r2SCAN+rVV10 predicts that the reaction [C5H14NSi]* + Mo(NtBu)2(NMe2)2 → NMe2* + [C5H14NSi]Mo(NtBu)2(NMe2)* (Mo(NtBu)2(NMe2)2 = bis(tert-butylimido)bis(dimethylamido)molybdenum) at a full inhibitor layer of (dimethylamino)trimethylsilane (bound by SiMe3(NMe2) → SiC5H14N* + ½ H2; 2.0 per nm²) on bare W(110) (1.48 nm² cell) has a shorter reacting Mo-N distance at the transition state of 2.71 angstrom, a longer reacting Mo-N distance at the transition state of 4.07 angstrom and a d_TS(N–W), reacting atoms of 2.30 angstrom.
r2SCAN+rVV10 predicts that the reaction Mo(NtBu)2(NMe2)2 → Mo(NtBu)2(NMe2)* + NMe2* (Mo(NtBu)2(NMe2)2 = bis(tert-butylimido)bis(dimethylamido)molybdenum) at a full inhibitor layer of acetylacetone (enol) (bound by Hacac → C5H7O2* + ½ H2; 3.4 per nm²), less one molecule per cell, on pristine TiN(100) (1.78 nm² surface unit cell) (remark: an unconfirmed saddle) has a d_TS(Mo–N), reacting atoms of 2.84 angstrom and a d_TS(N–Ti), reacting atoms of 2.54 angstrom.
r2SCAN+rVV10 gives the reaction Mo(NMe2)4 → Mo(NMe2)3* + NMe2* (Mo(NMe2)4 = tetrakis(dimethylamido)molybdenum) at a full inhibitor layer of acetic acid (bound by AcOH → C2H3O* + O* + ½ H2; 3.9 per nm²), less one molecule per cell, on clean Mo(110) surface (1.54 nm² surface unit cell) a shorter reacting Mo-N distance at the transition state of 2.16 angstrom, a longer reacting Mo-N distance at the transition state of 2.84 angstrom and a Mo–Mo distance at the reaction center in the transition-state structure of 3.22 angstrom.
r2SCAN+rVV10 gives the reaction N-H* + MoCl5 → N-MoCl4* + HCl at a full inhibitor layer of methanesulfonic acid (bound by MeSO3H + NH2* → CH3SO3* + NH3; 3.4 per nm²) on amorphous Si3N4 with 4.3×10¹⁴ cm⁻² NH2 and 4.3×10¹⁴ cm⁻² NH (1.16 nm² surface unit cell) (remark: an unconfirmed saddle; one patch of a glass that a learned potential made; the slab has a lower form) a d_TS(Mo–N), reacting atoms of 2.12 angstrom, a d_TS(N–H), reacting atoms of 1.31 angstrom, a d_TS(Mo–Cl), reacting atoms of 3.50 angstrom and a d_TS(H–Cl), reacting atoms of 1.57 angstrom.
r2SCAN+rVV10 gives the reaction [C6H4N3]* + Mo(CO)6 → [C6H4N3]Mo(CO)5* + CO at a full inhibitor layer of benzotriazole (bound by benzotriazole + OH* → C6H4N3* + H2O; 3.6 per nm²), less one molecule per cell, on a-Al2O3 (7.2 OH/nm²) (1.11 nm² surface unit cell) (remark: an unconfirmed saddle; one patch of a glass that a learned potential made; the slab has a lower form) a d_TS(Mo–N), reacting atoms of 2.88 angstrom and a d_TS(Mo–C), reacting atoms of 2.78 angstrom.
r2SCAN+rVV10 predicts that the reaction N-H* + MoCl5 → N-MoCl4* + HCl at a full inhibitor layer of (dimethylamino)trimethylsilane (bound by SiMe3(NMe2) + H* → SiC3H9* + C2H7N; 2.5 per nm²) on amorphous Si2N2O slab bearing NH2 (1.7 nm⁻²), OH (3.4 nm⁻²) and NH (3.4 nm⁻²) (1.18 nm² surface unit cell) (remark: one patch of a glass that a learned potential made; the slab has a lower form) has a d_TS(Mo–N), reacting atoms of 2.13 angstrom, a shorter reacting N-H distance at the transition state of 1.27 angstrom, a longer reacting N-H distance at the transition state of 1.37 angstrom, a d_TS(Mo–Cl), reacting atoms of 2.32 angstrom and a d_TS(H–Cl), reacting atoms of 2.69 angstrom.